Computed values

bare Si(111), with adatoms and rest atoms (2×2), recoil ejection of Si from the surface, kick along the outward normal to the Si atom, which has 4 Si-Si bonds to the surface and is outermost, 1.54 nm² cell at 0 K; r²SCAN; mean length of the Si-Si bonds anchoring it to the surface, before the kick 2.45 angstrom